Simulation summary

GaN(0001) with three OH and one H2O per four top-layer Ga atoms, one on each, etch step *Ga + *OH + HF(g) + HF(g) → *Ga-F + HF(g) + H2O(g) (HF turning OH into H2O, with a second HF as the proton's relay), surface unit cell of 1.05 nm² by r²SCAN+rVV10 (remark: the polar slab has an unscreened field; the surface is metastable, as it has a lower form) → Ga-F distance in the product between the atoms that were meant to bond 3.45 Å